First-principles data

formula & symmetry & case & method & remark & result & measured \\
\hline
triclinic As$_{8}$O$_{11}$ & P1 & - & G0W0 with the Bethe-Salpeter equation (from r2SCAN) & - & energy of the lowest direct exciton by G0W0 and the Bethe-Salpeter equation 3.49 eV; calculated binding energy of the exciton that the optical gap counts 1.23 eV & - \\
tetragonal Na$_{2}$PdH$_{5}$ & P4/mmm & - & PBEsol & - & net magnetic moment 0.00 μB/atom & - \\
Zr4FeP & P4/mcc & no spin & r²SCAN & - & calculated band gap 0.00 eV & - \\
triclinic TaTe$_{4}$I & P-1 & - & r2SCAN+D4 & - & mean electron effective mass 0.99 m_e & - \\
orthorhombic CsVMoO$_{6}$ & Ima2 & - & r²SCAN & - & density 4.69 g/cm³; energy above competing phases 8 meV/atom; cohesive energy 5.47 eV/atom & - \\
orthorhombic ZrZnGaAl & Pmmm & - & r²SCAN & - & density 6.35 g/cm³; energy above competing phases -1 meV/atom; cohesive energy 3.92 eV/atom; states at Fermi level 0.22 per eV per atom & - \\
cubic Cs$_{2}$PoI$_{6}$ & Fm-3m & element: Cs & r2SCAN+rVV10 & - & lowest frequency by r2SCAN with dispersion forces among the optical phonons at the zone's centre and the waves that double the cell 9 cm⁻¹ & - \\
Ca2HgBr6 & P-31m & gap: HSE06, wavelength: 589, thickness: 500 & an independent-particle absorption spectrum (PBE, shifted to HSE06's gap) & - & calculated height of the onset of absorption above the band gap 0.12 eV; spread of the onset of absorption between polarisations 0.31 eV; absorption coefficient at 589 nm 0.00 per μm; limiting solar efficiency of a film 500 nm thick 7.6 % & - \\
rhombohedral cuprous iodide (CuI) & R-3m & - & r2SCAN+D4 & or more & hole mass in the heaviest direction 50 mₑ & CuI (γ, F-43m): hole mass = 1.4 m_e \\
orthorhombic InHSe$_{2}$ & Cmc2$_{1}$ & - & vdW-DF-cx & - & density 5.03 g/cm³; energy above competing phases 24 meV/atom & - \\
tetragonal thallium indium diselenide (TlInSe$_{2}$) & I4/mcm & - & r²SCAN & - & electronic permittivity by r2SCAN 8.84 & - \\
cubic Ba$_{2}$Pt & Fm-3m & - & r2SCAN+rVV10 & - & volume 36.5 Å³/atom & - \\
rhombohedral In$_{2}$NbS$_{2}$ & R3m & wavelength: 633, thickness: 10 & r2SCAN, from the optical spectrum & - & plasma energy of the free electrons 4.98 eV & - \\
cubic CaAuSb & F-43m & temperature: 300, doping: 20 & scattering in proportion to the density of states in r2SCAN with spin-orbit coupling & - & Seebeck coefficient with 10²⁰ electrons per cm³ at 300 K, with scattering in proportion to the density of states 72 μV/K; Seebeck coefficient with 10²⁰ holes per cm³ at 300 K, with scattering in proportion to the density of states 7 μV/K & - \\
TiBF & P-3m1 & - & r2SCAN+rVV10 & - & net magnetic moment 0.00 μB/atom & - \\
hexagonal dilithium disulfide (Li$_{2}$S$_{2}$) & P6$_{3}$/mmc & - & r2SCAN+rVV10 with independent particles and HSE06's gap & - & electronic permittivity by independent particles 4.92; spread of the onset of absorption between polarisations 0.42 eV; limiting solar efficiency of a film 500 nm thick 17.0 %; absorption coefficient at 589 nm 0.00 per μm & - \\
orthorhombic ZrTiN & Imma & - & r²SCAN & - & energy above competing phases 4 meV/atom; states at Fermi level 0.49 per eV per atom & - \\
PbPtSe & P3121 & - & r2SCAN with spin-orbit coupling & - & mean spin splitting at the Fermi level in r2SCAN 108 meV & - \\
hexagonal PaCo$_{3}$B$_{2}$ & P6/mmm & - & PBEsol & - & bulk modulus 262 GPa & - \\
monoclinic hafnium nitride iodide (HfNI) & P2$_{1}$/m & - & r2SCAN+D4 & - & density 6.93 g/cm³; energy above competing phases 171 meV/atom & - \\
monoclinic molybdic oxide (MoO$_{3}$) & C2 & - & r2SCAN, of the electrons alone, at long wavelengths & - & birefringence 0.579; refractive index 2.372 & MoO3 (Pnma): refractive index = 2.3 \\
tetragonal ordered SrZr$_{0.5}$Ti$_{0.5}$O$_{3}$ & P4/mmm & - & r²SCAN & - & net magnetic moment 0.00 μB/atom & - \\
orthorhombic VCo$_{3}$B$_{4}$ & Pmm2 & - & r²SCAN & - & largest atomic moment 1.18 μB; magnetisation 0.00 T; size of the spin polarisation at Fermi level 0.0 %; lead of parallel spins over the best other order -21 meV per magnetic atom & - \\
monoclinic HgPtO$_{2}$ & C2/m & - & optB86b-vdW & - & calculated least direct gap 1.04 eV & - \\